Computed values

Formula	Case	Functional	Remark	Change in the electron barrier on polarization switching (pointing away from the electrode minus toward it) [eV]
a shorted capacitor of polar (Pca21) Hf0.5Zr0.5O2 (001) between O-ended RuO2(100) electrodes	8 cation planes thick, ordered alloy, rutile RuO2 strained to fit the film, abrupt single-domain model, polarization counted from cubic fluorite, with 1/2 H added for each outermost cation at its top interface, at the bottom electrode	RPBE on r2SCAN+rVV10 geometries	the same calculation in r2SCAN+rVV10 missed its lab check; an electrode reconstructed; sensitive to spin; includes any change in the interface's bonding	1.47